Computed values

According to binary-encounter-Bethe (BEB) theory on Hartree-Fock orbitals with an ωB97M-V threshold, gaseous Mn(allyl)2 (name: bis(allyl)manganese) (remark: not checked against measurements; Hartree-Fock's electronic state may differ from DFT's; a ground state's spin is unsure) has a σ_max (total electron-impact ionization) of 18.0 Å² and a position of the maximum in the electron ionisation cross-section of 76 eV.

At the binary-encounter-Bethe (BEB) theory on Hartree-Fock orbitals with an ωB97M-V threshold level, gaseous SiH (name: silylidyne radical) shows a σ_max (total electron-impact ionization) of 5.00 Å².

According to binary-encounter-Bethe (BEB) theory on Hartree-Fock orbitals with an ωB97M-V threshold, gaseous Hthd (name: 2,2,6,6-tetramethyl-3,5-heptanedione (enol)) has a σ_max (total electron-impact ionization) of 28.5 Å².

According to binary-encounter-Bethe (BEB) theory on Hartree-Fock orbitals with an ωB97M-V threshold, gaseous PH(iPr) (name: hydrido(isopropyl)phosphorus) (remark: not checked against measurements) has a σ_max (total electron-impact ionization) of 12.1 Å² and a position of the maximum in the electron ionisation cross-section of 69 eV.

According to binary-encounter-Bethe (BEB) theory on Hartree-Fock orbitals with an ωB97M-V threshold, gaseous HfCl2(OMe) (name: dichloro(methoxo)hafnium) (remark: not checked against measurements; Hartree-Fock's electronic state may differ from DFT's) has a σ_max (total electron-impact ionization) of 14.3 Å² and a position of the maximum in the electron ionisation cross-section of 74 eV.

According to binary-encounter-Bethe (BEB) theory on Hartree-Fock orbitals with an ωB97M-V threshold, gaseous HfCp2(OH)2 (name: bis(cyclopentadienyl)dihydroxohafnium) (remark: not checked against measurements; Hartree-Fock's electronic state may differ from DFT's) has a σ_max (total electron-impact ionization) of 28.3 Å² and a position of the maximum in the electron ionisation cross-section of 78 eV.

At the binary-encounter-Bethe (BEB) theory on Hartree-Fock orbitals with an ωB97M-V threshold level, gaseous SbH2(iPr) (name: dihydrido(isopropyl)antimony) (remark: not checked against measurements) shows a σ_max (total electron-impact ionization) of 13.6 Å² and a position of the maximum in the electron ionisation cross-section of 66 eV.

According to binary-encounter-Bethe (BEB) theory on Hartree-Fock orbitals with an ωB97M-V threshold, gaseous SnMe3(NHtBu) (name: (tert-butylamido)trimethyltin) (remark: not checked against measurements) has a σ_max (total electron-impact ionization) of 25.7 Å² and a position of the maximum in the electron ionisation cross-section of 72 eV.

According to binary-encounter-Bethe (BEB) theory on Hartree-Fock orbitals with an ωB97M-V threshold, gaseous SbCl2(OMe) (name: dichloro(methoxo)antimony) (remark: not checked against measurements) has a σ_max (total electron-impact ionization) of 13.9 Å² and a position of the maximum in the electron ionisation cross-section of 73 eV.

At the binary-encounter-Bethe (BEB) theory on Hartree-Fock orbitals with an ωB97M-V threshold level, gaseous AlH3(NEtMe2) (name: (ethyldimethylamine)trihydridoaluminium (DMEAA)) (remark: not checked against measurements) shows a σ_max (total electron-impact ionization) of 16.9 Å² and a position of the maximum in the electron ionisation cross-section of 70 eV.

According to binary-encounter-Bethe (BEB) theory on Hartree-Fock orbitals with an ωB97M-V threshold, gaseous InCl2(NEt2) (name: dichloro(diethylamido)indium) (remark: not checked against measurements) has a σ_max (total electron-impact ionization) of 22.1 Å² and a position of the maximum in the electron ionisation cross-section of 76 eV.

According to binary-encounter-Bethe (BEB) theory on Hartree-Fock orbitals with an ωB97M-V threshold, gaseous iPr (name: isopropyl radical) has a σ_max (total electron-impact ionization) of 8.37 Å².